Calculated properties

According to HSE06 on r2SCAN geometries, a Zn atom (bonded to 3 O and 1 H; to 4 O without the defect; 1.76 Å from the defect) at an O vacancy holding one H (charge +1; as H on metal; the missing O was bonded to 2 In, 1 Ga and 1 Zn; nearest metals Ga at 1.6 Å, Zn at 2.0 Å, In at 2.2 Å, In at 2.6 Å and Zn at 3.3 Å) in InGaZnO$_4$ quenched into the amorphous state at 3 K ps⁻¹ (remark: such values missed their lab check; a learned potential made the glass) has a quadrupole coupling C_Q of ⁶⁷Zn of -31.1 MHz. At the r2SCAN level, a Zn atom (neighbours O at 1.82, 1.89 and 1.89 Å; nearest metal Zn at 2.71 Å; 2.44 Å from the defect) at an O vacancy (charge +2; the missing O was bonded to 4 Zn; nearest metals Zn at 2.1 Å, Zn at 2.3 Å, Zn at 2.3 Å, Zn at 2.4 Å and Zn at 2.9 Å) in amorphous gallium zinc oxide with an atomic Ga:Zn ratio of 1:5 (remark: such values missed their lab check; a learned potential made the glass) shows a quadrupole coupling C_Q of ⁶⁷Zn of 57.4 MHz and a field-gradient asymmetry η of 0.40. At the r2SCAN level, a Zn atom (bonded to 3 O and 1 H; to 4 O without the defect; 1.75 Å from the defect) at an O vacancy holding one H (charge +1; as H on metal; the missing O was bonded to 1 Ga and 3 Zn; nearest metals Ga at 1.7 Å, Zn at 1.9 Å, Zn at 2.5 Å, Zn at 2.6 Å and Zn at 3.2 Å) in amorphous indium gallium zinc oxide with an atomic ratio of In:Ga:Zn = 1:1:4 (remark: such values missed their lab check; a learned potential made the glass; includes a lasting rearrangement of the glass) shows a quadrupole coupling C_Q of ⁶⁷Zn of -30.6 MHz and a field-gradient asymmetry η of 0.49. At the r2SCAN level, a Zn atom (bonded to 4 O; 3.87 Å from the defect) at interstitial H (charge +1; as a hydroxyl; nearest metals Ga at 2.3 Å, Ga at 2.5 Å, Ga at 2.6 Å, In at 2.7 Å and In at 3.5 Å) in amorphous In-Ga-Zn oxide (In:Ga:Zn = 2:2:1) (remark: such values missed their lab check; a learned potential made the glass; includes a lasting rearrangement of the glass) shows a quadrupole coupling C_Q of ⁶⁷Zn of 26.8 MHz and a field-gradient asymmetry η of 0.18. At the HSE06 on r2SCAN geometries level, a Zn atom (bonded to 4 O at 1.91 to 2.04 Å) in amorphous indium gallium zinc oxide with an atomic ratio of In:Ga:Zn = 1:3:6 (defect-free, quenched sample 1) (remark: such values missed their lab check; a learned potential made the glass) shows a quadrupole coupling C_Q of ⁶⁷Zn of 19.5 MHz. At the HSE06 on r2SCAN geometries level, a Zn atom (bonded to 3 O and 1 H; to 4 O without the defect; 1.68 Å from the defect) at an O vacancy holding two H (charge +2; as one H on metal and a hydroxyl; the missing O was bonded to 1 In, 1 Ga and 1 Zn; nearest metals Zn at 1.7 Å, Ga at 2.0 Å, In at 2.8 Å, Zn at 3.3 Å and Zn at 3.3 Å) in amorphous indium gallium zinc oxide with an atomic ratio of In:Ga:Zn = 5:1:6 (remark: such values missed their lab check; a learned potential made the glass) shows a quadrupole coupling C_Q of ⁶⁷Zn of -19.5 MHz. At the LAK on r2SCAN geometries level, a Zn atom (bonded to 4 O at 1.94 to 2.21 Å) in amorphous gallium zinc oxide with an atomic Ga:Zn ratio of 1:1 (defect-free, quenched sample 1) (remark: such values missed their lab check; a learned potential made the glass) shows a quadrupole coupling C_Q of ⁶⁷Zn of 29.7 MHz. According to LAK on r2SCAN geometries, a Zn atom (bonded to 4 O; 3.96 Å from the defect) at an O vacancy holding one H (charge -1; as H on metal; the missing O was bonded to 4 Zn; nearest metals Zn at 1.8 Å, Zn at 1.9 Å, Zn at 2.2 Å, Zn at 2.8 Å and Zn at 3.4 Å) in amorphous indium zinc oxide with an atomic In:Zn ratio of 1:5 (remark: such values missed their lab check; a learned potential made the glass; it may ionize in a larger cell; metals trap two of the electrons, and in HSE06 such forms are almost never as stable as charge +1) has a quadrupole coupling C_Q of ⁶⁷Zn of -22.5 MHz. At the LAK on r2SCAN geometries level, a Zn atom (bonded to 4 O; 3.45 Å from the defect) at an O vacancy (charge 0; the missing O was bonded to 2 In and 1 Ga; nearest metals In at 1.5 Å, In at 1.6 Å, Ga at 2.9 Å, Ga at 3.1 Å and In at 3.4 Å) in amorphous In-Ga-Zn oxide (In:Ga:Zn = 3:1:2) (remark: such values missed their lab check; a learned potential made the glass; it may ionize in a larger cell; includes a lasting rearrangement of the glass) shows a quadrupole coupling C_Q of ⁶⁷Zn of 25.3 MHz. At the HSE06 on r2SCAN geometries level, a Zn atom (bonded to 5 O at 1.92 to 2.19 Å) in amorphous indium gallium zinc oxide with an atomic ratio of In:Ga:Zn = 2:1:3 (defect-free, quenched sample 1) (remark: such values missed their lab check; a learned potential made the glass) shows a quadrupole coupling C_Q of ⁶⁷Zn of -28.7 MHz. According to HSE06 on r2SCAN geometries, a Zn atom (with a share of the trapped electrons; neighbours O at 1.95, 1.98 and 2.13 Å; nearest metal In at 2.72 Å; 1.77 Å from the defect) at an O vacancy (charge 0; the missing O was bonded to 3 In and 1 Zn; nearest metals Zn at 1.8 Å, In at 2.1 Å, In at 2.6 Å, In at 2.7 Å and Ga at 3.1 Å) in amorphous indium gallium zinc oxide with an atomic ratio of In:Ga:Zn = 4:2:3 (remark: such values missed their lab check; a learned potential made the glass) has a quadrupole coupling C_Q of ⁶⁷Zn of 18.5 MHz and a field-gradient asymmetry η of 0.71. According to r2SCAN, a Zn atom (bonded to 4 O at 1.94 to 2.13 Å) in amorphous In-Ga-Zn oxide (In:Ga:Zn = 3:2:1) (defect-free, quenched sample 1) (remark: such values missed their lab check; a learned potential made the glass) has a quadrupole coupling C_Q of ⁶⁷Zn of 26.6 MHz and a field-gradient asymmetry η of 0.47.